1. silanol-terminated SiO₂ (α-cristobalite, (101) face) with 4.9 single ≡Si–OH sites per nm², Hf atom (in C8H20HfN2; bonded to 2 N, and to 2 O of the surface) of the adsorbed product of the step O-Hf(NEt2)3* + H → O-Hf(NEt2)2* + HNEt2 (earlier: Hf(NEt2)4 binds at O-H and loses NEt2 as HNEt2), coverage 0.61 per nm²: r2SCAN ΔSCF on r2SCAN+rVV10 geometries (remark: not checked against measurements; the product may have lower forms; about the mean of a spin-split line; less sure for a transition metal in a compound) core-level Hf 4f7/2 binding-energy shift (relative to Hf bonded to 4 N in gaseous Hf(NEt2)4) 0.41 eV, initial-state part of the Hf 4f7/2 shift (relative to Hf bonded to 4 N in gaseous Hf(NEt2)4) 1.02 eV, final-state (screening) part of the Hf 4f7/2 shift (relative to Hf bonded to 4 N in gaseous Hf(NEt2)4) -0.61 eV